crystal & symmetry & system & method & remark & isotropic ¹¹⁵In hyperfine coupling a [MHz] & axial ¹¹⁵In hyperfine coupling b (A∥ = a + 2b) [MHz] \\
\hline
bixbyite In₂O₃ & Ia3̄, No. 206 & (Zn_In–Sn_In) defect complex, charge +1, spin 1/2, on the In site with 6 O at a mean 2.19 Å and the In site with 6 O at a mean 2.19 Å, about C1 symmetry, nucleus: In with 6 O at 2.15 to 2.19 Å, 2.17 Å from the atom with the most spin & r2SCAN on HSE06 geometries & a lower, rearranged state exists; the isotropic part lacks core polarization & -119 & -3.33 \\
InGaZnO₄ & P2/m, No. 10 & (W_In–Mg_Zn) defect complex, Ga and Zn ordered in rows, charge +2, spin 1/2, on the In site with 6 O at a mean 2.19 Å, about C1 symmetry, nucleus: In with 6 O at 2.13 to 2.29 Å, 3.35 Å from the atom with the most spin, mean of 2 alike & HSE06 hybrid DFT & sensitive to the k-mesh; the isotropic part lacks core polarization & 369 & 5.48 \\
monoclinic HfO₂ & - & (N_O–In_Hf) defect complex, charge +1, spin 1/2, on the O site with 3 Hf at a mean 2.08 Å, about C1 symmetry, nucleus: In with 6 O at 2.09 to 2.31 Å, part of the defect, 3.1 Å from the atom with the most spin & r2SCAN on HSE06 geometries & the isotropic part lacks core polarization & 3.92 & 0.47 \\
zinc blende InP & F4̄3m, No. 216 & As_In center, charge +1, spin 1/2, about Td symmetry, nucleus: In with 4 P at 2.55 to 2.56 Å, 6.47 Å from the atom with the most spin, mean of 12 alike & HSE06 hybrid DFT & the isotropic part lacks core polarization & -2.53 & -0.16 \\